Hf2Zn (I4/mmm) / r2SCAN+rVV10 / bulk modulus K: 121 GPa
Ga2SbP (I-42d) / r2SCAN+rVV10 / bulk modulus K: 71 GPa
Ta4BTe8 (Pbam, no. 55) / r2SCAN+rVV10 / bulk modulus K: 29 GPa
Pd6CuTe (C2/m, no. 12) / r²SCAN / bulk modulus K: 160 GPa
Ba3ZrF10 (Cmcm, no. 63) / r²SCAN / bulk modulus K: 65 GPa
CuAu2AsTe4 (I-42m, no. 121) / r2SCAN+rVV10 / bulk modulus K: 60 GPa
Nb2CS MAX phase / r²SCAN / bulk modulus K: 197 GPa
CuMg3O4 (I4/mcm, no. 140) / r²SCAN / bulk modulus K: 166 GPa
Cd2AsI (Pna21, no. 33) / r2SCAN+rVV10 / bulk modulus K: 31 GPa
Ba8HgN4 (R-3m, no. 166) / r2SCAN+rVV10 / bulk modulus K: 25 GPa
Mg2In2Se5 (P-3m1) / r²SCAN / bulk modulus K: 27 GPa
InGaS3 (Cmc21, no. 36) / r2SCAN+rVV10 / bulk modulus K: 40 GPa
La6Fe9Al4As (I4/mcm, no. 140) / r²SCAN / bulk modulus K: 63 GPa
MgCdZn2Se4 (I-42m, no. 121) / r2SCAN+rVV10 / bulk modulus K: 59 GPa
MgZrO3 (R-3) / r²SCAN / bulk modulus K: 156 GPa
TiW (Cmmm) / r²SCAN / bulk modulus K: 199 GPa
UMn (Fd-3m, no. 227) / PBEsol / bulk modulus K: 168 GPa
Hg2SeS (P3221, no. 154) / r²SCAN / bulk modulus K: 16 GPa
SrLaIr (P21/m, no. 11) / r²SCAN / bulk modulus K: 40 GPa
NdFe6Ga6 (Immm, no. 71) / r²SCAN / bulk modulus K: 111 GPa
KHgSb (P63/mmc, no. 194) / r2SCAN+rVV10 / bulk modulus K: 26 GPa
Ag2SnSe2S (Cmc21) / r2SCAN+rVV10 / bulk modulus K: 48 GPa
Ca2CuNiN2 (Pmmm, no. 47) / r²SCAN / bulk modulus K: 110 GPa
Sc3Rh4Al (R-3m, no. 166) / r²SCAN / bulk modulus K: 163 GPa